Calculations on the band of the antisymmetric Si-C stretch of CH3 bonded to Si (mixed with the rock of CH3 bonded to Si; one mode per cell) at the reacting site after the step O-H* + SiMe3(NMe2) → O-SiMe3* + HNMe2 on α-cristobalite SiO2(101) with 4.9 single silanols per nm² (1.6 nm² cell) with GGA-PBEsol (remark: not checked against measurements; the product may have lower forms; less sure, as it couples to atoms that were held) yield an IR band intensity per simulation cell (electric field along the surface normal) of 0.0 km/mol.
With GGA-PBEsol, we obtain for the band of the antisymmetric Ru-C stretch of CH bonded to two C and two Ru (mixed with the antisymmetric Ru-C stretch of CH bonded to two C and Ru; one mode per cell) at the reacting site after the step RuCp2 → C10H9Ru* + H* (RuCp2 dissociates at a C-H bond of a ring) on clean Ru(0001) surface (1.0 nm² supercell) (remark: not checked against measurements; the product may have lower forms) an IR band intensity per simulation cell (electric field along the surface normal) of 0.6 km/mol.